FeSi-type ruthenium monosilicide | r2SCAN+rVV10 | magnetic moment 0.00 μB per atom
CrPdCl6 (R3, no. 146) | r2SCAN+U | calculated density 3.20 g/cm3
AuNi4Gd (F-43m, no. 216) | DFT-r2SCAN | magnetic moment 0.93 μB per atom
TiCaF5 (C2/c, no. 15) | DFT-HSE06 | calculated smallest direct band-gap energy Eg,dir 3.33 eV
GaNiMn2 (Pmma, no. 51) | r2SCAN+rVV10 | maximum magnetic moment on an individual atom 3.61 Bohr magnetons | spontaneous magnetization 0.00 T | magnitude of the spin polarization at the Fermi level 0.0 % | energy change from FM to the most stable non-FM ordering -141 meV per magnetic atom
Sr2Br3 (P63mc, no. 186) | DFT-r2SCAN | mean atomic volume 33.4 Å^3/atom
RhEu2LiN2 (Pmmm, no. 47) | DFT-r2SCAN | mean atomic volume 17.0 Å^3/atom
NaCl-type erbium bismuthide | PBEsol with Hubbard-I f levels | calculated Hubbard-I band gap, where it vanishes or is determined by a 4f level 0.0 eV